Computed values

Calculations on AlH2F/Al3Ti(110) (Al-terminated) with rev-vdW-DF2 (remark: this method missed its lab check) yield an adsorption energy ΔE_ads (exothermic negative) of -1.83 eV and a formation energy relative to Al(s), HF(g) and H2(g) of -2.27 eV.
With ωB97M-V//ωB97X-D3(BJ), we obtain for the gas-phase dissociative ionization e⁻ + SiF2Cl2 → SiFCl2⁺ + F + 2 e⁻ (remark: not checked against measurements) a thermochemical threshold at 0 K of 14.82 eV.
With scalar-relativistic r2SCAN, we obtain for an isolated system of one neutral scandium atom and one neutral hafnium atom (energetically lowest electronic state obtained) an energy of the second-lowest electron configuration found relative to the lowest at r = 0.9 Å of 0.12 eV, an energy of the second-lowest electron configuration found relative to the lowest at r = 1 Å of 0.29 eV, an energy of the second-lowest electron configuration found relative to the lowest at r = 1.1 Å of 0.77 eV, an energy of the second-lowest electron configuration found relative to the lowest at r = 1.2 Å of 0.42 eV, an energy of the second-lowest electron configuration found relative to the lowest at r = 1.3 Å of 0.06 eV and an energy of the second-lowest electron configuration found relative to the lowest at r = 1.4 Å of 0.27 eV.
With HSE06, we obtain for Cd on Al's site in wurtzite AlN (P63mc) (in its lowest form at each charge) (remark: not checked against measurements) a lowest eigenvalue of the elastic dipole tensor in charge state -1, with the Fermi level at the VBM (positive for lattice expansion) of 7.9 eV, a P2 (principal elastic dipole components ordered P1 ≤ P2 ≤ P3, positive = expansive), q = -1, EF = E_VBM of 17.3 eV and a largest principal value of the elastic dipole tensor in charge state -1 with the Fermi level at the VBM (positive for lattice expansion) of 17.3 eV.